## C4 Si3 Sn1 (P3m1), neutral V_{Sn}, 32-atom cell, chemical potentials of the pure elements
SevenNet-l3i5+D3(BJ) (machine-learned potential) results
formation energy: 3.81 eV

## Co1 Si1 V1 (I-4m2), neutral vanadium on the Co site, biaxial ε_∥ = -1%, (001) plane in the ordered lattice's basis, cell size 24 atoms, μ_i at pure-element values
DFT-PBEsol results
formation energy: 4.50 eV

## SnSSe (Pmn21), sheet, 1 layer
PBE+D3(BJ) results
cleavage energy: 0.33 J/m2

## Cd1 Mg4 S5 (Cm)
HSE06@PBE results
theoretical widest gap near the Fermi level: 3.284 eV
theoretical gap between filled and empty levels: 3.284 eV

## rhombohedral LaGaO3 (R-3c)
DFT-PBE results
lattice constant a: 5.595 Å
lattice constant c: 13.46 Å
density: 7.006 g/cm³
mean distance to the nearest neighbour: 2.086 Å
shortest distance between two atoms: 2.004 Å
observed: a = 5.579, c = 13.54 Å (high-temperature, LaAlO3 type, high-temperature phase, hexagonal axes); LaGaO3 (perovskite, Pnma): density 7.208 g/cm³ (from unit-cell volume)

## C2 Nb1 Si1 (R3m), neutral V_{Si}, 28-atom cell, chemical potentials of the pure elements
AM05 results
remark: doubtful: it includes the strain energy of another functional's geometry
formation energy: 3.77 eV

## Hg1 S4 Zn3 (P-4m2), neutral V_{Hg}, biaxially strained by +1.2% in the (001) plane (ordered-cell indices), supercell of 32 atoms
r2SCAN+D4 results
remark: doubtful: the moment doesn't fit the electron count, so bands are partly filled on this k-mesh
net spin moment of the cell: 0.585 μB
largest spin moment on one atom: 0.053 μB

## Ge7 Sn1 (I-42m), neutral V_{Ge} (site 3 of 3), 32-atom simulation cell, Sn-rich chemical potentials
revPBE results
remark: doubtful: it includes the strain energy of another functional's geometry
formation energy: 1.78 eV

## Mo2 Re1 S4 Ta1 Te4 (Pm)
r2SCAN+rVV10 results
remark: doubtful: it includes the strain energy of another functional's geometry
formation energy: -0.60 eV/atom

## Pt2 S2 Se4 Ti1, isolated sheet
DFT-r2SCAN results
electron effective mass: 0.89 m_e

## C1 Hf2 O1 (R-3m), neutral V_{Hf}, simulation box of 28 atoms
DFT-r2SCAN results
mean outward shift of the defect site's first shell of neighbours: 0.126 Å
largest shift of a host atom: 0.189 Å

## Sn2SeO3 (R-3m)
MACE-MPA-0 (machine-learned potential) results
shear modulus (Hill average): 36.25 GPa
Young's modulus (Hill average): 93.94 GPa
elastic constant C11: 120.1 GPa
elastic constant C12: 50.72 GPa
elastic constant C13: 50.05 GPa
elastic constant C33: 151.8 GPa

## Al4 Ni3 Pt1 (P4/mmm), Cu_{Ni} (site 1 of 2), 1/12 substitution
DFT-PBE results
lattice constant a: 2.942 Å
lattice constant c: 11.88 Å
mean distance from the doped site to its 8 nearest neighbours: 2.556 Å
change in volume per atom: 0.630 %

## Al1 Ga1 In2 N6 Sc2 (Cm)
MACE-MPA-0 (machine-learned potential) results
shear modulus (Hill average): 52.41 GPa
Young's modulus (Hill average): 138.5 GPa
highest zone-centre vibration of the computed cell: 646.0 cm⁻¹
energy of mixing from ScInAlN3 and ScInGaN3 in the Cm structure: 1.013 meV/atom

## As1 Ga2 N1 (R3m), (11-20)-oriented surface, t_film = 5.4 Å
DFT-PBE results
density of states within about 0.2 eV of the Fermi level: 0.444 states/eV per atom

## Bi4 S4 Se1 Te1 (Cm)
PET-OMat-S+D3(BJ) (machine-learned potential) results
bulk modulus: 30 GPa

## Bi1 Ge1 Sb1 Te4 (R3m), isolated sheet, thickness 1 layer
r2SCAN+rVV10 results
theoretical band gap: 0.62 eV
observed: bulk Bi1 Ge1 Sb1 Te4 (trigonal, R-3m): band gap 0.2 eV

## C2 Hf1 Si1 (P3m1)
DFT (LDA) results
remark: doubtful
static dielectric constant: 18.1

## Co1 Fe1 (P-6m2), (11-20)-oriented surface, t_film = 8.6 Å
DFT (LDA) results
remark: doubtful: it includes the strain energy of another functional's geometry
surface energy: 3.95 J/m2

## Ge1 Sn1 (Pmma), In_{Sn}, doped with 25% indium
DFT-PBEsol results
density of states within about 0.4 eV of the Fermi level: 0.174 states/eV per atom

## Ge3 Hf3 N8 (P-6), Al_{Ge}, 1/6 substitution
DFT-PBE results
substitution energy: -1.16 eV

## Hf2 Se6 Zr1 (C2/m), isolated sheet, thickness 1 layer
PET-MAD-S 1.6+D3(BJ) (machine-learned potential) results
cleavage energy: 0.34 J/m2

## I2 S1 Sb2 Se1 (Pmc21), isolated sheet, 2-layer-thick film
MACE-MPA-0+D3(BJ) (machine-learned potential) results
cleavage energy: 0.48 J/m2

## Al3 As1 P2 (Imm2)
HSE06@PBE results
theoretical band gap: 2.15 eV